Calculated properties

orthorhombic CrMo (#65), 3 + 3 superlattice by PBEsol → Mo–neighbour distance averaged over the 8 closest atoms 2.652 angstrom